DFT results

compound; system; functional; remark; result
initially clean asymmetric-dimer Si(100)-p(2×2) with H added to a coverage of 6.8 × 10¹⁴ atoms/cm²; recoil ejection of H from the surface, kick along the outward normal to the H atom, which has 1 H-Si bond to the surface and is outermost, 1.18 nm² cell at 0 K; HSE06 on r2SCAN geometries; the same calculation in r2SCAN missed its lab check on differences between elements' cohesive energies; neutral H removal energy at frozen geometry 3.49 eV
amorphous HfO2 with 6.7 OH per nm², then modified (OH replaced by Br: 6.7 per nm²); recoil ejection of HfBr3 from the surface, kick along the outward normal to the group HfBr3 as a whole with ligands that it shared with its neighbours, which has 2 Hf-O and 1 Br-Hf bonds to the surface and whose Hf lies 2.07 Å below the highest atom, 1.19 nm² cell at 0 K; r2SCAN+rVV10 on r2SCAN geometries; "not checked against measurements; a learned potential made the glass"; neutral HfBr3 removal energy at frozen geometry 8.96 eV